Compound; Space group; Method; Total magnetic moment per atom [μB per atom]
HfO2; C2/m; PBEsol; 0.00
MnS2; P2_1/c; PBE; 0.00
LuMn2; Cmcm; r²SCAN; 0.00
InAl3P4; Pm; HSE06; 0.00
Pt5Se8; C2/m; r²SCAN; 0.00
Rb2MgZnP2; Pmmn; PBE; 0.00
Mn2O(PO4); C2/c; r²SCAN; 0.00
Sc3Co; Cmcm; LDA; 0.00
Cr2S2BrCl; Pmm2; r2SCAN+rVV10; 1.00
Cs4AuSbCl10; I4/mmm; r2SCAN+rVV10; 0.00
Na4VO4Cl; I-4; PBE; 0.00
TiCuGe; P6_3mc; r²SCAN; 0.00
ximengite (BiPO4); -; PBE; 0.00
AlPS4; I-4; r2SCAN+rVV10; 0.00
UZr2TaC4; R3m; r²SCAN; 0.18
LiCoS2; P-3m1; PBE; 0.00
Rh2VSn; I4/mmm; PBE; 0.00
CrNbVO6; P4_2nm; PBE+U; 0.44
Rb2FeO4; Pnma; r²SCAN; 0.00
TaCl4; Immm; PBE; 0.00
RbPdCN; P4mm; r2SCAN+rVV10; 0.00
NbOsB; Pmma; PBE; 0.00
LiAuSe; Cmcm; r2SCAN+rVV10; 0.00
W2Re4B3; Ibam; r²SCAN; 0.00